Sr2SnSb2 (space group P4/mbm); r2SCAN+rVV10; calculated E_gap with SO coupling 0.00 eV
CsBa2MoF8 (space group P2/m); r2SCAN+U; me* (16° from c*) 0.54 m₀; electron effective mass perpendicular to that direction 0.66 m₀
triclinic C₁₅H₁₀BrClO₂S (space group P1̄); r2SCAN+rVV10; DOS effective mass md* of the conduction band 4.5 m₀; effective density of states in the conduction band at 300 K 2.4e+20 cm^-3; energy separation to the next conduction band 0.01 eV; effective mass of a hole (m*h) 17 m₀; valence-band density-of-states effective mass 11 m₀; effective valence band density of states (300 K) 8.7e+20 cm^-3
trigonal SrCsAsCl₆ (space group P312); HSE06 hybrid DFT; calculated electronic band gap 4.53 eV
tetragonal RhNiSrSb₂ (space group P4/nmm); r2SCAN meta-GGA; stiffness matrix element C11 136 GPa; stiffness matrix element C12 62.3 GPa; stiffness matrix element C13 70.4 GPa; stiffness matrix element C33 143 GPa; stiffness matrix element C44 44.8 GPa; stiffness matrix element C66 34.3 GPa
monoclinic AgTl₂ICl₄ (space group P2/m); r2SCAN+rVV10; me* 0.41 m₀
triclinic W₂OF₈ (space group P1); r2SCAN+U+rVV10; energy above the hull (EAH) 36 meV per atom; crystallographic density Dx 6.12 g/cm^3
orthorhombic Pd₃FeO₆ (space group Cmmm); r2SCAN+U; DOS effective mass md* of the conduction band 0.90 m₀; effective density of states in the conduction band at 300 K 2.1e+19 cm^-3; gap to the next-higher conduction band in the same spin channel 0.14 eV; effective mass of a hole (m*h) 2.7 m₀; valence-band density-of-states effective mass 4.3 m₀; effective valence band density of states (300 K) 2.2e+20 cm^-3
monoclinic Co₂Ca₃Si₄O₁₄ (space group Cm); r2SCAN+U; ΔE to next VB (same spin) 0.01 eV
tetragonal Al₃PtPd₂ (space group P4/mmm); r2SCAN meta-GGA; E_form -0.93 eV per atom
tetragonal ScCsO₂ (space group I4̄2d); r2SCAN meta-GGA; effective mass of holes in the a–b plane 2.0 m₀; c-axis hole mass mh,c 2.9 m₀
monoclinic InPt₅Ba₁₂ (space group C2/m); r2SCAN+rVV10; occupation n_5p per Ba atom 6.0; occupied Ba 5p band center relative to the Fermi level -14.21 eV; occupation n_5d per Pt atom 9.5; occupied Pt 5d band center relative to the Fermi level -2.99 eV; occupation n_5s per In atom 1.7; occupied In 5s band center relative to the Fermi level -5.11 eV